According to r²SCAN+rVV10, a single Bi adatom at a close-packed step of Ta(110) (remark: this method missed its lab check on barriers; the slab's magnetism may be an artefact) has a step-edge diffusion barrier (hopping along the step's foot) of 0.532 eV.
At the RPBE level, an isolated Ni adatom at the B-type step (triangular microfacet) on Hf(0001) (remark: the same calculation in r2SCAN+rVV10 missed its lab check on barriers; the program warned about an electronic state) shows a step-edge diffusion barrier (hopping along the step's foot) of 0.127 eV, an energy barrier for an adatom at the upper step edge to hop down to the lower terrace of 1.278 eV and an ES barrier for descent by hopping, E_saddle(step) − E_saddle(terrace) of 1.014 eV.
According to r²SCAN+rVV10, a single tin adatom at an A-type step, with its square microfacet, on Zn(0001) (remark: this method missed its lab check on barriers) has a step-edge diffusion barrier (hopping along the step's foot) of 0.282 eV, an energy barrier for an adatom at the upper step edge to hop down to the lower terrace of 0.585 eV and an Ea for step descent by exchange (initial state at the upper step edge) of 0.033 eV.